crystal  case  method  remark  log10 of the uptake rate on Ru(0001) over that on SiO2 (150 °C)
bare Ru(0001) versus amorphous SiO2 with 4.1 OH per nm²  initial uptake of (1-ethyl-1,4-cyclohexadiene)(ethylbenzene)ruthenium after the inhibitor 3-hexyne (100 Pa; a full layer wherever it stays), precursor at 10 Pa  transition-state theory on optB88-vdW//r2SCAN+rVV10 (no better than guessing on published processes)  r2SCAN+rVV10 missed its lab check on sticking probabilities; first steps on ideal surfaces, not a film's selectivity; one patch of a glass that a learned potential made; the reference surface relaxed to a lower form; the slab has a lower form; this approach missed its lab check on selectivity; uptake on Ru(0001) is rough; uptake on SiO2 is rough  -87.8